- In4GaAlN6 (P3m1): PET-OMat-S (machine-learned potential) shear modulus (Hill average) 66.08 GPa, Young's modulus (Hill average) 170.1 GPa, elastic constant C11 221.1 GPa, elastic constant C12 89.20 GPa, elastic constant C13 78.95 GPa, elastic constant C33 265.0 GPa
- PbMgO2(100) surface (P4/nmm), film thickness 6.4 Å: PBE+D3 computed band gap 1.29 eV
- Sc4Al3GaO12 (R3): rSCAN (remark: doubtful: it includes the strain energy of another functional's geometry) formation energy -3.40 eV/atom
- InGa3Se3S (P3m1): PET-MAD-S 1.6+D3(BJ) (machine-learned potential) elastic constant C44 9.64 GPa
- Si (silicon) (I4_1/amd), neutral interstitial oxygen, biaxial ε∥ = +1% on (001), 32 atoms/cell: GGA-PBE largest shift of a host atom 0.416 Å
- α-titanium aluminum carbide 312, zirconium dopant on a titanium site (3-fold site), sublattice concentration 1/24: GGA-PBEsol substitution energy 0.43 eV
- HfZr3O8 (Pmm2), neutral oxygen vacancy (site 3 of 6), 24-atom supercell, elemental reference states: MACE-MPA-0 (machine-learned potential) formation energy 5.72 eV
- Cd3SeTe2 (Imm2): SevenNet-l3i5 (machine-learned potential) formation energy -0.52 eV/atom
- SiO2 (silicon dioxide) (I-4m2), bismuth dopant on a silicon site (site 2 of 2), 20% Bi doping: GGA-PBE computed widest gap near the Fermi level 3.860 eV, computed gap between filled and empty levels 0.292 eV; vs experiment: undoped SiO2 (α-quartz, P3121): band gap = 8.9 eV
- Ga5AsSb4(010) surface (Cm), film thickness 6.4 Å: GGA-PBEsol computed band gap 0.00 eV; vs experiment: bulk GaAs0.2Sb0.8 (alloy, F-43m): band gap = 0.68 eV (polycrystal, 300 K, optical)
- Bi3SbTe6 (Cm), 2D sheet, layer count 1: LDA ionization energy 5.25 eV
- HfZrO4 (P21/c), (001) surface, 10.7 Å film: revTPSS ionization energy 6.54 eV
- In2Ga3AlAs6 (Cm), neutral arsenic vacancy (site 6 of 6), 36-atom supercell, elemental reference states: GGA-PBEsol (remark: doubtful) formation energy 3.46 eV
- CdHgSeTe(11-20) surface (P3m1), film thickness 9.1 Å: GGA-PBE ionization energy 5.39 eV
- ferroelectric LN(11-20) surface (R3c), film thickness 7.7 Å: GGA-PBEsol ionization energy 7.20 eV
- cotunnite-type CaH2 (Pnma), (010) surface, 7.1 Å film: r²SCAN computed band gap 3.69 eV